Calculated properties

| formula | symmetry | case | functional | remark | result |
|---|---|---|---|---|---|
| Fe2Pd3Au | P4/mmm | - | DFT-HSE06 | doubtful: it includes the strain energy of another functional's geometry | formation energy -0.31 eV per atom |
| B20 NiSi | P213 | Co substituting for Ni, 25% Co | DFT-r2SCAN | - | density of states within about 0.4 eV of the Fermi level 0.280 states/eV per atom |
| stishovite (SiO2) | P42/mnm | cadmium on the silicon site, sublattice concentration 1/16 | r²SCAN+SOC | doubtful: it includes the strain energy of another functional's geometry | substitution energy 10.89 eV |
| SrPtAuSn2 | P4/nmm | - | DFT-r2SCAN | doubtful | density of states within about 0.2 eV of the Fermi level 0.356 states/eV per atom |
| GeHfO3 | R3m | (11-20) surface, 11.5 Å film | DFT-r2SCAN | - | electron affinity 2.65 eV |
| CuAgBiO4 | P-1 | - | DFT-HSE06 | - | largest spin moment on one atom 0.682 μB |
| Cd3SSeTe | P63mc | (10-10) facet, 3.8 Å thick | DFT-PBEsol | - | ionization energy 5.24 eV |
| Ti6Al2O | Fm-3m | lead on the titanium site, sublattice concentration 1/24 | PET-MAD-S 1.6 (machine-learned potential) | - | substitution energy 2.26 eV |
| MgTi2C | R-3m | nitrogen on the carbon site, sublattice concentration 1/7 | TM | doubtful: it includes the strain energy of another functional's geometry | substitution energy -1.84 eV |
| LaBiO2Se | P21/m | (010) surface, 4.1 Å film | DFT-PBEsol | - | ionization energy 4.76 eV |
| Ir2Ni5Ga | Fmmm | - | DFT-PBEsol | - | elastic Debye temperature 397.5 K |
| MnAu7 | I4/mmm | neutral manganese vacancy, cell size N_atoms = 32 | DFT-r2SCAN | - | density of states within about 0.4 eV of the Fermi level 0.314 states/eV per atom; spin polarisation near the Fermi level -4.98 %; net spin moment of the cell 4.7 μB; largest spin moment on one atom 4.327 μB |
| Cd4MgHgZn2Te8 | Imm2 | - | DFT-r2SCAN | - | formation energy -0.57 eV per atom |
| HfTi3Ta4Si4 | Amm2 | - | SG4 | - | formation energy -0.63 eV per atom |
| Zr2PdS6 | P-1 | - | MS1 | - | hole mass (harmonic mean over directions) 0.701 m_e |
| Ca4Ir | Pm-3m | neutral calcium vacancy (2-fold site), Ca-rich limit, 40-atom supercell | r²SCAN+SOC | doubtful | formation energy -0.11 eV |
| WP2 | C2/m | Sc substituting for W, 25% Sc | SCAN | doubtful: the average over energy may be far from the value at the Fermi level itself, and can even change the other way | density of states within about 0.4 eV of the Fermi level 0.272 states/eV per atom |
| TaMnGe | P-62m | (10-10) facet, 11.1 Å thick | DFT-HSE06 | doubtful: it includes the strain energy of another functional's geometry | surface energy 2.41 J/m² |
| CrAu8 | I4/mmm | - | PBEsol+DMFT | - | largest lasting moment of a d shell in the paramagnet 4.479 μB; largest instantaneous moment of a d shell 4.541 μB |
| Rh2SnPb3 | Fmm2 | - | DFT (LDA) | - | density of states within about 0.4 eV of the Fermi level 0.540 states/eV per atom |
| PdAu2Zn6 | C2/m | (100) facet, 8.3 Å thick | DFT-r2SCAN | - | surface energy 1.20 J/m² |
| SnGeSe2 | P21/c | sheet, 2 layers | DFT (LDA) | - | electron affinity 3.84 eV |
| Cs2MgCdSbAs | I212121 | - | DFT (LDA) | - | volume 31.3 Å³ per atom |
| V2Ru | P-3m1 | - | DFT-PBEsol | doubtful: the average over energy may be far from the value at the Fermi level itself, and can even change the other way | density of states within about 0.4 eV of the Fermi level 0.731 states/eV per atom |